First-principles data

HCOO adsorbed on Rh(111) precovered with 6.0 CO per nm², 1.01 nm² cell by RPBE//rev-vdW-DF2 (remark: the same calculation in rev-vdW-DF2 missed its lab check on clean surfaces) => formation energy (against H2O(g), CH4(g) and H2(g)) 2.15 eV, change in adsorption energy from the clean surface (positive if weaker) 0.15 eV
aqueous conversion of [Zr(C2H3O2)(OH)(H2O)6]²⁺ (dodecahedral, singlet, ligand bound by 1 carboxyl O) to [Zr(C2H3O2)(OH)(H2O)4]²⁺ (pentagonal bipyramidal, singlet, ligand bound by 2 carboxyl O), balanced by liquid water; ligand, in any protonation state: acetate by PBE0-D3(BJ)/SMD//B3LYP-D4 with no outer waters (remark: not checked against measurements) => standard Gibbs energy change at 25 °C -24.4 kJ/mol
Co(CH3N(CH3)CH2CHN(CH3)CH3)Cl2* dissociation to CoCl2* and CH3N(CH3)CH2CHN(CH3)CH3* on Si-terminated CoSi2(111) by harmonic transition-state theory on r2SCAN+rVV10//rev-vdW-DF2 (remark: the same calculation in rev-vdW-DF2 missed its lab check on barriers; the barrier may be far too high, as the path may not begin at the reactant's lowest pose; no saddle was found on the path) => log10 of the backward rate constant in s⁻¹ (300 °C, per site at unit coverages) 1.2
amorphous HfO2 with 6.7 OH per 100 Å² of surface, (cyclopentadienyl)tris(dimethylamido)hafnium adsorbed on a full inhibitor layer of HCOOH (bound by HCOOH + OH* → CHO2* + H2O; 6.7 per nm²), 1.19 nm² cell, gas at 10 Pa by transition-state theory on rev-vdW-DF2//r2SCAN+rVV10 (remark: not checked against measurements; one patch of a glass that a learned potential made; with estimated vibrations) => log10 of the equilibrium fractional coverage by the intact molecule, ignoring reactions (250 °C) -7.6
tantalum arsenide (TaAs) (I4_1md), freestanding [100]-oriented nanowire, 1.01 nm in diameter,, 16 atoms per repeat, as Ta8As8 by PBEsol on rescaled r2SCAN geometries (remark: this method missed its lab check on elements' work functions; partly reconstructed from the ideal cut) => work function 4.32 eV
solid Zr(C6H8B)(C7H7) (C6H8B has SMILES CB1C=C[CH-]C=C1, C7H7 has SMILES C1=CC=C[CH-]C=C1), molecular crystal, space group Pbca, 8 formula units per primitive cell by rev-vdW-DF2 => mean Zr-B bond length 2.664 Å, mean Zr-C bond length 2.427 Å, shortest intermolecular B-H contact 2.68 Å, shortest intermolecular C-H contact 2.67 Å, shortest intermolecular H-H contact 2.20 Å, shortest intermolecular Zr-C contact 4.27 Å
the aqueous conversion of [Cu(H2O)4]⁺ (tetrahedral, singlet) to [Cu(H2O)3]⁺ (T-shaped, singlet), balanced by liquid water by PBE0-D3(BJ)/SMD//B3LYP-D4 with no outer waters (remark: not checked against measurements) => standard Gibbs energy change at 25 °C -3.8 kJ/mol
C vacancy near the SiO2/4H-SiC interface, with SiO2 on both polar faces, 1.3 Å into the 4H-SiC from interface 1, the Si face, (0001), of 4H-SiC against SiO2, at a site bonded to 4 Si by DFT-r2SCAN (remark: one site in one model; the defect moves or rebonds away from this site; includes a wider rearrangement of the stack; the same calculation in HSE06 missed its lab check) => effective correlation energy U (charge +1) 0.18 eV, effective correlation energy U (charge 0) 1.13 eV
Al,Ti-codoped m-Hf0.5Zr0.5O2 (P21/c), 12.5% Al and 6.25% Ti per cation site, compensating V_O on 3.12% of O sites, stress-free, one quasi-random Hf13Zr13Al4Ti2O62 cell by r2SCAN+rVV10 (remark: not checked against measurements) => shortest edge of the pseudocubic cell 5.070 Å, middle edge of the pseudocubic cell 5.100 Å, longest edge of the pseudocubic cell 5.268 Å
aqueous [BiF2(H2O)5]⁺ ion, distorted pentagonal bipyramidal, singlet by ωB97M-V/SMD//B3LYP-D4 with no outer waters => HOMO energy -10.768 eV, LUMO energy (may be a diffuse state) 0.582 eV, continuum solvation energy -405.8 kJ/mol, dipole moment (about the center of mass) 13.57 D
substitutional Al at a lattice site 4.0 Å below the stepped Mo(321) surface by BEEF-vdW on rescaled rev-vdW-DF2 geometries (remark: the same calculation in rev-vdW-DF2 missed its lab check on pure metals) => substitution energy (Al taken from solid Al, Mo returned to solid Mo) -0.53 eV
amorphous InGaZnO4 of low density (5.24 g/cm³), Zn atom (bonded to 5 O; 3.26 Å from the defect) at an O vacancy holding one H (charge +1; as H on metal; the missing O was bonded to 2 Ga and 2 Zn; nearest metals Ga at 1.8 Å, Ga at 1.9 Å, Zn at 2.6 Å, Zn at 3.3 Å and Zn at 3.6 Å) by LAK on r2SCAN geometries (remark: such values missed their lab check; a learned potential made the glass) => quadrupole coupling C_Q of ⁶⁷Zn 10.0 MHz
(11-26)[1-100] STGB in hcp Ti by DFT-r2SCAN (remark: r2SCAN puts another bulk phase lower; a lower structure may exist; may depend on the cell's size) => radius of the largest interstitial hole, to the nearest nucleus 2.15 Å
reaction Ru(PhEt)* → Ru* + PhEt* on Ru(0001), PhEt: ethylbenzene by optB88-vdW//rev-vdW-DF2 (remark: this method puts whole depositions too far uphill) => reaction energy (each species adsorbed separately) -0.19 eV
aqueous conversion of [Bi(H3SiO4)(H2O)7]²⁺ (dodecahedral, singlet, ligand bound by 1 O, protonated at O ×3) to [Bi(H3SiO4)(H2O)6]²⁺ (pentagonal bipyramidal, singlet, ligand bound by 1 O, protonated at O ×3), balanced by liquid water; ligand, in any protonation state: silicate by ωB97M-V/SMD//B3LYP-D4 with no outer waters (remark: not checked against measurements) => standard Gibbs energy change at 25 °C 3.4 kJ/mol
pair of neutral Mn and Sb atoms in vacuum, lowest electronic state found, spin-unrestricted by scalar-relativistic MP2 (remark: unlike r2SCAN's) => net number of unpaired spins (1.1 Å apart) 0.00, net number of unpaired spins (1.2 Å apart) 0.00, net number of unpaired spins (1.3 Å apart) 0.00, net number of unpaired spins (1.8 Å apart) 2
amorphous Al2O3 with 7.2 OH per 100 Å² of surface, reaction SiH3Me → SiH2Me* + H* (SiH3Me = methylsilane), 1.11 nm² cell, gas at 10 Pa by transition-state theory on rev-vdW-DF2//r2SCAN+rVV10 (remark: this method missed its lab check on sticking probabilities; includes a surface proton's move; one patch of a glass that a learned potential made; the slab has a lower form; with estimated vibrations) => log10 of the rate constant of the reaction from the adsorbed state in s⁻¹ (250 °C) 1.1
silicon (Si), O_{i}–Li_{i} center, charge +1, Cs symmetry, local vibrational mode: the 2nd highest of 4 by HSE06 at r2SCAN's lattice => harmonic wavenumber (64-site cell, one k-point) 607 cm-1
molecular O2 interstitial defect in amorphous InGaO (In/Ga = 1/1), mean over sites beside voids by HISS (remark: a learned potential made the glass; not checked against measurements, and a related check on crystals missed) => transition level below conduction band (0/-2) 1.02 eV, transition level below conduction band (0/-1) 1.16 eV, transition level below conduction band (-1/-2) 0.85 eV
the reaction Mo(NH)F* + H* → Mo(NH)* + HF* on Mo/N-terminated β-Mo2N(001) by RPBE//rev-vdW-DF2 (remark: this method puts whole depositions too far uphill; the program warned about an electronic state) => reaction energy (each species adsorbed separately) 2.37 eV
clean (100) surface of TiN, reaction Hthd → C11H19O2* + H* (by C-H scission, with the H going to the surface's N; Hthd = 2,2,6,6-tetramethyl-3,5-heptanedione (enol)), 1.78 nm² cell by r2SCAN+rVV10 => Bader charge of the reacting Ti atom at the transition state 1.89 e, Bader charge of the reacting N atom at the transition state -1.73 e, Bader charge of the reacting C atom at the transition state -0.38 e, Bader charge of the reacting H atom at the transition state 0.37 e
H-covered Si(001)-2×1, reaction AsH3(g) + H* → AsH2* + H2(g) (exchange with a surface group; the two bonds swap partners) at a surface Ge atom next to Ge, 2.36 nm² cell by RPBE//r2SCAN+rVV10 (remark: not checked against measurements) => activation barrier (from the adsorbed state) 1.71 eV, transition-state energy (relative to the separated reactants) 1.88 eV, reverse barrier (from the adsorbed products) 1.99 eV, overall barrier (largest rise from any state to a later one, desorption included) 1.88 eV
α-cristobalite SiO2(101) with 4.9 Q³ silanols/nm², O atom (in Cl3H2HfO3Si; bonded to Si and Hf) of the adsorbed product of the step Si-O-H* + HfCl4 → Si-O-HfCl3* + HCl (earlier: SiCl4 binds at O-H and loses Cl as HCl, then H2O replaces the grafted group's Cl with OH, releasing HCl (three times)), coverage 0.61 per nm² by r2SCAN ΔSCF on r2SCAN+rVV10 geometries (remark: not checked against measurements; the product may have lower forms) => core-level O 1s binding-energy shift (relative to O bonded to 2 H in gaseous H2O) -2.64 eV, initial-state part of the O 1s shift (relative to O bonded to 2 H in gaseous H2O) 0.41 eV, final-state (screening) part of the O 1s shift (relative to O bonded to 2 H in gaseous H2O) -3.05 eV
an adlayer of acac on Si-terminated NiSi2(111), 1.54 nm² cell, acac: acetylacetonate by rev-vdW-DF2 => work function (0.7 per nm²) 3.86 eV, mean Bader charge per adsorbate (0.7 per nm²) -1.04 e, work function (1.3 per nm²) 3.48 eV, mean Bader charge per adsorbate (1.3 per nm²) -1.16 e, work function (2.0 per nm²) 3.20 eV, mean Bader charge per adsorbate (2.0 per nm²) -1.18 e
amorphous multicomponent oxide with In, Ga and Zn cations in a mole ratio of 1:3:2, O atom (bonded to 2 In and 1 Ga; 2.77 Å from the defect) at an O vacancy holding one H (charge +1; as H on metal; the missing O was bonded to 2 In, 1 Ga and 1 Zn; nearest metals Ga at 1.7 Å, In at 2.1 Å, In at 2.6 Å, Zn at 2.6 Å and Ga at 3.7 Å) by DFT-r2SCAN (remark: such values missed their lab check; a learned potential made the glass) => quadrupole coupling C_Q of ¹⁷O 3.54 MHz, field-gradient asymmetry η 0.71
amorphous In-Ga-Zn oxide (In:Ga:Zn = 1:3:6), O atom (bonded to 1 In, 1 Ga and 2 Zn at 1.90 to 2.47 Å), defect-free, quenched sample 4 by DFT-r2SCAN (remark: such values missed their lab check; a learned potential made the glass) => quadrupole coupling C_Q of ¹⁷O 1.64 MHz, field-gradient asymmetry η 0.87
iridium (Ir) (Fm-3m), pair formed by an off-center O_Ir substitutional defect and an interstitial C atom, 108-site supercell, 4.39 Å apart, sharing no host neighbours, C beside 6 Ir, O beside 3 Ir by PBEsol on rescaled r2SCAN geometries (remark: not checked against measurements; may include binding to the vacancy beside O; the interaction reaches far, so further shells and periodic images may matter) => binding energy (positive if they attract) 0.367 eV
gas-phase ion-pair formation e⁻ + AsH2Ph → AsHPh⁺ + H⁻ + e⁻ by PBE0-D3(BJ)//ωB97X-D3(BJ) (remark: not checked against measurements) => thermochemical threshold energy at 0 K 9.87 eV
palladium triphosphide (PdP3) (Im-3) by r2SCAN+rVV10//rev-vdW-DF2 (remark: not checked against measurements; counts from a falsely ferromagnetic state of an element) => formation energy (from solid Pd and black phosphorus) -0.29 eV per atom
splitting of adsorbed Ta(NH)Br3 into adsorbed TaNBr3 and one hydrogen adatom on the nitrogen-terminated (10-11) plane of epsilon-phase TaN by RPBE//rev-vdW-DF2 (remark: this method puts whole depositions too far uphill) => reaction energy (each species adsorbed separately) -1.35 eV
Mg and Sn co-doped wurtzite AlN (16.7% and 16.7% of cation sites, respectively), stress-free, one quasi-random Al32Mg8Sn8N48 cell by DFT-HSE06 => longitudinal sound speed along c at open circuit 9.10 km/s
Σ9 (114)[1-10] symmetric tilt grain boundary in bcc W, pulled along its normal at 0 K with the lateral lattice held, 34-site bicrystal 4.5 Å across at its narrowest with boundaries 13 Å apart, 520 eV cutoff, strain counted from the clean bicrystal's length, tension positive by RPBE => normal stress (at 0% strain) -0.3 GPa, normal stress (at 3% strain) 10.6 GPa, normal stress (at 6% strain) 19.4 GPa, normal stress (at 9% strain) 26.2 GPa, normal stress (at 12% strain) 30.4 GPa, normal stress (at 13.5% strain) 31.1 GPa